Compound & Space group & Method & Remark & Result \\
\hline
SrPdAgAs$_{2}$ & No. 129 & PBEsol & without LO-TO splitting & highest-frequency Γ mode without LO–TO splitting 219 cm^-1 \\
Cs$_{4}$Li$_{3}$AgTi$_{2}$Te$_{8}$ & No. 5 & LDA & doubtful: it includes the strain energy of another functional's geometry & excess enthalpy over a mechanical mixture of C222 Cs$_{2}$Li$_{2}$TiTe$_{4}$ and C222 Cs$_{2}$Ag$_{2}$TiTe$_{4}$ 0.098 meV atom⁻¹ \\